DFT results

Within r2SCAN, LiScSi2O6 (space group C2/c) is found to have a me* at 12° from c of 2.6 m_e, an electron effective mass at 12° from the normal to the bc plane of 5.9 m_e and an effective electron mass in the b direction of 6.0 m_e.
Within r2SCAN, LiTlS2 (space group I-42d, No. 122) is found to have an in-plane electron effective mass m*ab of 0.31 m_e and a conduction-band effective mass along c of 0.37 m_e.
Within r2SCAN+rVV10, Li2PbGeBr6 (space group R3) is found to have an in-plane electron effective mass m*ab of 1.3 m_e and a conduction-band effective mass along c of 0.99 m_e.
Within r2SCAN+rVV10, CsReH2Cl8 (space group P-1, No. 2) is found to have an electron effective mass at 12° from [10−1] of 4.6 m_e and an effective mass of electrons (14° from the normal to the a–c plane) of 7.9 m_e.
Rb3Ir2H9 (space group P63/mmc, No. 194) was studied in r2SCAN, where its in-plane electron effective mass m*ab equals 1.9 m_e and its conduction-band effective mass along c equals 0.79 m_e.
Fr2PuO4 (space group I4/mmm, No. 139) was studied in r2SCAN, where its in-plane electron effective mass m*ab equals 2.4 m_e.
Within r2SCAN+rVV10, Zn2SiTe4 (space group I-42m, No. 121) is found to have an in-plane electron effective mass m*ab of 0.59 m_e and a conduction-band effective mass along c of 0.60 m_e.
SrCaMnS3 (space group Pnma, No. 62) was studied in r2SCAN, where its effective electron mass in the b direction equals 0.51 m_e, its electron mass parallel to the a-axis equals 0.88 m_e and its conduction-band effective mass along c equals 1.1 m_e.
MgNi2O4 (space group Cm, No. 8) was studied in r2SCAN+U, where its electron effective mass at 17° from the normal to the bc plane equals 0.74 m_e, its me* at 17° from c equals 0.92 m_e and its effective electron mass in the b direction equals 0.99 m_e.
Gd2P3N7 (space group P-421m, No. 113) was studied in r2SCAN, where its in-plane electron effective mass m*ab equals 1.6 m_e and its conduction-band effective mass along c equals 2.7 m_e.
Within r2SCAN, NaCuGa2Se4 (space group I-4, No. 82) is found to have an in-plane electron effective mass m*ab of 0.16 m_e and a conduction-band effective mass along c of 0.15 m_e.
C12H8Cl4N2 (space group C2/c) was studied in r2SCAN+rVV10, where its effective electron mass in the b direction equals 4.6 m_e, its electron effective mass at 16° from the normal to the bc plane equals 6.5 m_e and its me* at 16° from c equals 23 m_e.